At the r2SCAN ΔSCF on r2SCAN+rVV10 geometries level, a surface Cu atom (bonded to 9 Cu, and to 2 Al of the adsorbate; 0.1 Å above the adsorbate-free surface's top heavy atom) beside reacted Al2Cl6 (split into Al2Cl5 (on Cu) and Cl (on Cu)) on bare Cu(111) slab (at a coverage of 1.14/nm²) (remark: its lab check passed, but had no case like this; other products may be lower) shows a Cu 2p3/2 binding energy (referenced to the Fermi level, calibrated to one measured line) of 933.21 eV, a Cu 2p3/2 CLS relative to the substrate component of 0.41 eV, a Cu 2p3/2 initial-state shift vs. the substrate line of 0.60 eV and a relaxation contribution to the Cu 2p3/2 chemical shift with respect to the substrate peak of -0.19 eV.